Calculated properties

| formula | space group | case | method | result |
|---|---|---|---|---|
| hafnium zirconium titanium nitride (Hf2Zr3TiN6) | P3m1 | -3.6% biaxial strain parallel to (0001) | PET-OMAD-S (machine-learned potential) | strain energy 37.57 meV/atom; average in-plane stress (tensile positive) -16.02 GPa |
| Na2TaBiO6 | P4/mmm | -2% uniaxial strain along [100] | GGA-PBEsol | strain energy 5.756 meV/atom; σ (uniaxial, tension positive) -7.394 GPa |